First-principles data

At the GGA-PBE level, beta-AuSe(010) [C2/m, monoclinic] (t$_{film}$ = 7.5 Å) (remark: doubtful: it includes the strain energy of another functional's geometry) shows a surface energy of 0.89 J/m2.

In experiments on CaTiO3 (perovskite, Pnma), the bulk modulus is 177 GPa (adiabatic). According to GGA-PBEsol, cubic CaTiO3 [Pm-3m] has a bulk modulus of 190 GPa.

According to GGA-PBEsol, CoWP(010) [Pnma, orthorhombic] (t$_{film}$ = 7.4 Å) has a mean distance to the nearest neighbour of 2.275 Å, a distance between the film's outermost nuclei of 5.772 Å and a shortest distance between two atoms of 2.185 Å.

Experimentally, ScAlO3 (perovskite, Pnma) has a shear modulus of 140 GPa (isotropic aggregate value). According to MACE-MPA-0 (machine-learned potential), ScAlO$_3$ [R3c, rhombohedral] has a shear modulus (Hill average) of 102.8 GPa, a Young's modulus (Hill average) of 259.0 GPa, an elastic constant C11 of 367.7 GPa, an elastic constant C12 of 159.9 GPa, an elastic constant C13 of 91.52 GPa and an elastic constant C33 of 249.0 GPa.

According to DFT-LDA, TiSeS [P$\bar{3}$m1, trigonal] has a density of states within about 0.4 eV of the Fermi level of 0.301 states/eV per atom.

In experiments on ZnSe (cubic, F-43m), the electron affinity is 4.09 eV. At the GGA-PBEsol level, 2H-ZnSe(10$\bar{1}$0) (t$_{film}$ = 3.4 Å) shows an electron affinity of 3.43 eV.

According to r²SCAN, a Ni substitutional on Pt in PtHg$_2$ [P4/mmm, tetragonal] (on 1 of 8 sublattice sites) has a lattice constant a of 4.760 Å, a lattice constant c of 2.948 Å, a mean distance from the doped site to its 10 nearest neighbours of 2.779 Å and a change in volume per atom of -1.417 %.

At the PET-OMat-S (machine-learned potential) level, a neutral Ga-on-As antisite (site 3 of 3) in Ga6PAs3Sb2 [P1] (24-atom cell, from the pure elements) shows a formation energy of 1.36 eV.

At the GGA-PBE level, cubic KBH$_4$(001) [F$\bar{4}$3m, cubic] (t$_{film}$ = 10.0 Å) shows a surface energy of 0.09 J/m2.

According to PET-OMat-S (machine-learned potential), W$_2$Mo$_3$ [C2/m, monoclinic] has a volume of 15.9 Å³/atom.

At the GGA-PBE level, Al$_4$GeO$_8$(001) [C2/m, monoclinic] (t$_{film}$ = 7.6 Å) (remark: doubtful: it includes the strain energy of another functional's geometry) shows a surface energy of 1.52 J/m2.

At the GGA-PBE level, corundum-type Rh$_2$O$_3$(0001) (t$_{film}$ = 9.3 Å) shows an electron affinity of 4.52 eV.

According to MACE-MPA-0 (machine-learned potential), a neutral N vacancy (next to 1 Al and 5 Sc) in Sc$_3$AlN$_4$ [C2/m, monoclinic] (32-site supercell, all Δμ = 0 relative to the elemental phases) has a formation energy of 3.39 eV.

According to BLYP, the (001) surface of TiNiGe [Pnma] (7.1 Å film) (remark: doubtful: it includes the strain energy of another functional's geometry) has a surface energy of 1.60 J/m2.

According to PET-OMat-S (machine-learned potential), CdNiSe$_2$(11$\bar{2}$0) [R3m, rhombohedral] (t$_{film}$ = 6.1 Å) has a surface energy of 0.29 J/m2.

At the GGA-PBE level, PtCuSn$_2$(010) [Pnnm, orthorhombic] (t$_{film}$ = 3.5 Å) shows a work function of 4.27 eV.

At the HSE06@PBE level, GeSi$_2$(010) [Imm2, orthorhombic] (hydrogen-terminated film, 5.9 Å thick) shows a calculated smallest direct gap of 2.169 eV.

According to revTPSS, a sheet of CdSnS2 [R3m] (3 layers) (remark: doubtful) has an electron affinity of 5.75 eV.

In the lab, TiO2 (rutile, P42/mnm) shows a mean surface energy of 2.2 J/m² (calorimetry). According to MACE-MPA-0 (machine-learned potential), rutile TiO$_2$(001) [P4$_2$/mnm, tetragonal] (t$_{film}$ = 4.4 Å) has a surface energy of 1.74 J/m2.

According to DFT-LDA, the (001) surface of W2Mo [I4/mmm] (14.2 Å film) has a density of states within about 0.2 eV of the Fermi level of 0.823 states/eV per atom.

At the GGA-PBEsol level, RuVO$_4$ [Cmmm, orthorhombic] shows a density of states within about 0.2 eV of the Fermi level of 0.600 states/eV per atom.

At the GGA-PBEsol level, NbW$_2$CrP$_2$(110) [P4mm, tetragonal] (t$_{film}$ = 4.5 Å) (remark: doubtful) shows a work function of 4.62 eV.

According to GGA-PBEsol, the (10-10) surface of CoTe [P63/mmc] (6.7 Å film) has a mean distance to the nearest neighbour of 2.517 Å, a distance between the film's outermost nuclei of 5.427 Å and a shortest distance between two atoms of 2.490 Å.

According to MACE-MPA-0 (machine-learned potential), Zn$_4$Te$_3$Se [P$\bar{4}$3m, cubic] has a bulk modulus of 48 GPa.

At the GGA-PBEsol level, TeSe$_5$(100) [C2, monoclinic] (t$_{film}$ = 15.8 Å) shows an electron affinity of 5.15 eV.

According to GGA-PBEsol, a neutral Te-on-Cd antisite defect in PbCdTe$_2$ [R$\bar{3}$m, rhombohedral] (28-site supercell, all Δμ = 0 relative to the elemental phases) (remark: doubtful: it includes the strain energy of another functional's geometry) has a formation energy of 1.39 eV.

At the HSE06@PBE level, zincblende SiGe(110) (hydrogen-terminated film, 5.9 Å thick) shows an electron affinity of 2.92 eV.

At the GGA-PBEsol level, HfGe2TiO8 [I-4] (remark: doubtful) shows a density of 7.024 g/cm³ and a mean distance from Ge to its 4 nearest neighbours of 1.783 Å.

According to GGA-PBE, Ta$_2$AsP(010) [Imm2, orthorhombic] (t$_{film}$ = 6.8 Å) has a mean distance to the nearest neighbour of 2.525 Å, a distance between the film's outermost nuclei of 5.673 Å and a shortest distance between two atoms of 2.484 Å.

According to r²SCAN, InGaAlSb$_3$(010) [Cm, monoclinic] (t$_{film}$ = 6.6 Å) has an electron affinity of 4.66 eV.

Experimentally, bulk As2Te3 (monoclinic, C2/m) has a band gap of 1.0 eV (0 K). At the r2SCAN+D3(BJ) level, a sheet of As2Te3 [C2/m] (1 layer) shows a calculated smallest direct gap of 1.009 eV.

In experiments on SnO2 (P42/mnm), the electron affinity is 4.8 eV. According to HSE06@PBE, the (100) surface of cassiterite (SnO$_2$) (t$_{film}$ = 9.5 Å) has an electron affinity of 6.32 eV.